Simulation summary

gas-phase reaction Sb(NMe2)2 → Sb(NMe2) + NMe2 by a collision-limit estimate on CCSD(T)//PBE0-D3(BJ) (remark: not checked against measurements; a ground state's spin is unsure) -> upper-bound log10 k(p→∞) at 200 °C, with k in s⁻¹ -3.2, upper-bound log10 k(p→∞) at 300 °C, with k in s⁻¹ 0.7, upper-bound log10 k(p→∞) at 400 °C, with k in s⁻¹ 3.5
the gas-phase reaction IrCp(C2Me2)(CO) → IrCp(C2Me2) + CO, C2Me2: 2-butyne by a collision-limit estimate on CCSD(T)//PBE0-D3(BJ) (remark: not checked against measurements) -> upper-bound log10 k(p→∞) at 200 °C, with k in s⁻¹ 7.1, upper-bound log10 k(p→∞) at 300 °C, with k in s⁻¹ 9.0, upper-bound log10 k(p→∞) at 400 °C, with k in s⁻¹ 10.3
gas-phase reaction B(OiPr)3 → B(OiPr)2 + OiPr by a collision-limit estimate on ωB97M(2)//PBE0-D3(BJ) (remark: not checked against measurements) -> upper-bound log10 k(p→∞) at 200 °C, with k in s⁻¹ -41.9, upper-bound log10 k(p→∞) at 300 °C, with k in s⁻¹ -30.9, upper-bound log10 k(p→∞) at 400 °C, with k in s⁻¹ -23.1
gas-phase reaction Ge(CF3)Cl3 → GeCl3 + CF3 by a collision-limit estimate on PBE0-D3(BJ) (remark: not checked against measurements) -> upper-bound log10 k(p→∞) at 200 °C, with k in s⁻¹ -9.5, upper-bound log10 k(p→∞) at 300 °C, with k in s⁻¹ -4.4, upper-bound log10 k(p→∞) at 400 °C, with k in s⁻¹ -0.8
gas-phase reaction IrCp(CO)(SMe2) → IrCp(CO) + Me2S by a collision-limit estimate on r²SCAN-D4//PBE0-D3(BJ) (remark: not checked against measurements; a ground state's spin is unsure) -> upper-bound log10 k(p→∞) at 200 °C, with k in s⁻¹ -2.7, upper-bound log10 k(p→∞) at 300 °C, with k in s⁻¹ 1.2, upper-bound log10 k(p→∞) at 400 °C, with k in s⁻¹ 4.0
gas-phase reaction Ga(NMe2) → Ga + NMe2 by a collision-limit estimate on CCSD(T)//PBE0-D3(BJ) (remark: not checked against measurements) -> upper-bound log10 k(p→∞) at 200 °C, with k in s⁻¹ -17.3, upper-bound log10 k(p→∞) at 300 °C, with k in s⁻¹ -11.4, upper-bound log10 k(p→∞) at 400 °C, with k in s⁻¹ -7.2
gas-phase reaction Co(C5Me5)2 → Co(C5Me5) + C5Me5 by a collision-limit estimate on ωB97M(2)//PBE0-D3(BJ) (remark: not checked against measurements; far from the other functionals; a ground state's spin is unsure) -> upper-bound log10 k(p→∞) at 200 °C, with k in s⁻¹ -33.8, upper-bound log10 k(p→∞) at 300 °C, with k in s⁻¹ -24.2, upper-bound log10 k(p→∞) at 400 °C, with k in s⁻¹ -17.5
gas-phase reaction Ca(acnac)2 → Ca(acnac) + acnac, acnac: 4-methylamino-3-penten-2-onato by a collision-limit estimate on ωB97M(2)//PBE0-D3(BJ) (remark: not checked against measurements) -> upper-bound log10 k(p→∞) at 200 °C, with k in s⁻¹ -30.7, upper-bound log10 k(p→∞) at 300 °C, with k in s⁻¹ -21.8, upper-bound log10 k(p→∞) at 400 °C, with k in s⁻¹ -15.5
gas-phase reaction CrO2(OH)2 → CrO2(OH) + OH by a collision-limit estimate on r²SCAN-D4//PBE0-D3(BJ) (remark: not checked against measurements) -> upper-bound log10 k(p→∞) at 200 °C, with k in s⁻¹ -21.8, upper-bound log10 k(p→∞) at 300 °C, with k in s⁻¹ -14.8, upper-bound log10 k(p→∞) at 400 °C, with k in s⁻¹ -9.8
gas-phase reaction SeH(iPr) → SeH + iPr by a collision-limit estimate on ωB97M-V//PBE0-D3(BJ) (remark: not checked against measurements) -> upper-bound log10 k(p→∞) at 200 °C, with k in s⁻¹ -9.4, upper-bound log10 k(p→∞) at 300 °C, with k in s⁻¹ -4.7, upper-bound log10 k(p→∞) at 400 °C, with k in s⁻¹ -1.4
gas-phase reaction WCl3(NH2)3 → WCl2(NH2)3 + Cl by a collision-limit estimate on r²SCAN-D4//PBE0-D3(BJ) (remark: not checked against measurements) -> upper-bound log10 k(p→∞) at 200 °C, with k in s⁻¹ -10.7, upper-bound log10 k(p→∞) at 300 °C, with k in s⁻¹ -5.8, upper-bound log10 k(p→∞) at 400 °C, with k in s⁻¹ -2.4
gas-phase reaction V(OMe)4 → V(OMe)3 + OMe by a collision-limit estimate on ωB97M-V//PBE0-D3(BJ) (remark: not checked against measurements; unsure, as CCSD(T) disagrees) -> upper-bound log10 k(p→∞) at 200 °C, with k in s⁻¹ -16.3, upper-bound log10 k(p→∞) at 300 °C, with k in s⁻¹ -10.0, upper-bound log10 k(p→∞) at 400 °C, with k in s⁻¹ -5.6
gas-phase reaction TeMePh → TeMe + Ph by a collision-limit estimate on CCSD(T)//PBE0-D3(BJ) (remark: not checked against measurements; spin-orbit coupling is treated only roughly) -> upper-bound log10 k(p→∞) at 200 °C, with k in s⁻¹ -11.1, upper-bound log10 k(p→∞) at 300 °C, with k in s⁻¹ -6.0, upper-bound log10 k(p→∞) at 400 °C, with k in s⁻¹ -2.4
gas-phase reaction TaF3 → TaF2 + F by a collision-limit estimate on ωB97M(2)//PBE0-D3(BJ) (remark: not checked against measurements; a ground state's spin is unsure) -> upper-bound log10 k(p→∞) at 200 °C, with k in s⁻¹ -51.9, upper-bound log10 k(p→∞) at 300 °C, with k in s⁻¹ -39.8, upper-bound log10 k(p→∞) at 400 °C, with k in s⁻¹ -31.4
the gas-phase reaction AlCl3(NH2Me) → AlCl3 + MeNH2 by a collision-limit estimate on CCSD(T)//PBE0-D3(BJ) (remark: not checked against measurements) -> upper-bound log10 k(p→∞) at 200 °C, with k in s⁻¹ -1.0, upper-bound log10 k(p→∞) at 300 °C, with k in s⁻¹ 2.3, upper-bound log10 k(p→∞) at 400 °C, with k in s⁻¹ 4.6
the gas-phase reaction Ga(OMe) → Ga + OMe by a collision-limit estimate on ωB97M-V//PBE0-D3(BJ) (remark: not checked against measurements) -> upper-bound log10 k(p→∞) at 200 °C, with k in s⁻¹ -27.3, upper-bound log10 k(p→∞) at 300 °C, with k in s⁻¹ -19.7, upper-bound log10 k(p→∞) at 400 °C, with k in s⁻¹ -14.4